Computed values

Ag2MnAlTe4 in No. 82; r2SCAN+rVV10; E_form: -0.31 eV per atom
KLi6PtO6 in No. 166; DFT-r2SCAN; E_form: -1.68 eV per atom
Zr5Co2In4 in No. 55; DFT-r2SCAN; E_form: -0.43 eV per atom
Y4MgV3O12 in No. 2; r2SCAN+U; E_form: -3.33 eV per atom
Am2CrGa6 in No. 225; DFT-r2SCAN; E_form: -0.44 eV per atom
Ta6Nb5Al in Immm; DFT-r2SCAN; E_form: -0.03 eV per atom
ScPd6As in No. 123; DFT-r2SCAN; E_form: -0.53 eV per atom
Sc3FeSi3 in No. 12; DFT-r2SCAN; E_form: -0.76 eV per atom
C30H26N12S2 in No. 2; r2SCAN+rVV10; E_form: 0.06 eV per atom
Ta3V2W4 in P-3m1; DFT-r2SCAN; E_form: -0.03 eV per atom
BaHfP2 in R-3m; DFT-r2SCAN; E_form: -1.32 eV per atom
C11H14O3S2 in P21; r2SCAN+rVV10; E_form: -0.24 eV per atom